Calculated properties

[r2SCAN] monoclinic TiGeO4 in P21/c, monoclinic: calculated electronic band gap = 1.9 eV
[r2SCAN] cubic ZrRuNiIn in F-43m, cubic, vanadium substituting for zirconium, 1-in-8 replacement: average DOS within approximately ±0.4 eV of the Fermi level = 0.702 states/eV per atom
[HSE03] CaNi2 in P63/mmc, (10-10) surface, 4.3 Å film: magnetic moment = 0.4 μ_B/atom
[HSE06] Fr2Tl3I5 in C2/m, (010) surface, 10.1 Å film: ionization potential = 5.3 eV
[PBEsol] rhombohedral Zr2Ti2VN5 in R3m, rhombohedral, sulfur substituting for nitrogen (S_N) (next to 3 V and 3 Zr), 1-in-20 replacement: unit-cell edge length a = 3.085 Å, c-axis length = 37.80 Å, doped-site bond distance d_avg, averaged over the 6 nearest neighbours = 2.403 Å, atomic volume change ΔΩ/Ω_0 = 2.692 %
[PET-OMat-S+D3(BJ) (machine-learned potential)] tetragonal Na2BaSiSe4 in I-42m, tetragonal (remark: without LO-TO splitting): highest optical phonon frequency at Γ = 401 cm⁻¹
[r2SCAN] trigonal Ga2BP3 in P3m1, trigonal, neutral phosphorus-site vacancy (V_P) (next to 1 B), 24-atom simulation cell: maximum host-atom displacement = 0.328 Å
[PBEsol] trigonal CoAu2AgIn in P3m1, trigonal: C13 = 80.15 GPa, C33 = 192.3 GPa, C44 = 28.32 GPa, maximum atom-resolved spin moment = 1.309 Bohr magnetons, VRH Poisson's ratio = 0.409, v_L (polycrystal) = 3.474 km/s
[TM] orthorhombic NiSn2 (010) in Pnma, orthorhombic, 4.0 Å thick film (remark: doubtful): average DOS within approximately ±0.2 eV of the Fermi level = 0.764 states/eV per atom
[PBEsol] tetragonal Mg4Cu5Zn in P4/mmm, tetragonal: average DOS within approximately ±0.4 eV of the Fermi level = 0.282 states/eV per atom
[r2SCAN+D3(BJ)] L1₂-ordered Pt3Ag, lithium substituting for platinum (Li_Pt), with 16.7% lithium: average DOS within approximately ±0.4 eV of the Fermi level = 0.570 states/eV per atom
[PBEsol] ZrSnSe4, neutral selenium-site vacancy (V_Se) (site 1 of 3) in a sheet, 36-atom simulation cell (remark: doubtful): electron work function = 5.2 eV